A neutral missing niobium atom (site 1 of 2) in orthorhombic intermetallic Ti3Nb2Ru6Al in Pmm2 (24-atom cell, μi = μi(pure element)) was studied in PBEsol, where its formation energy equals 2.74 eV.
Within BEEF-vdW, a neutral Al-on-Sb antisite in Zr4AlC2Sb in P-6m2 (32-atom cell, from the pure elements) (remark: doubtful: it includes the strain energy of another functional's geometry) is found to have a formation energy of 0.03 eV.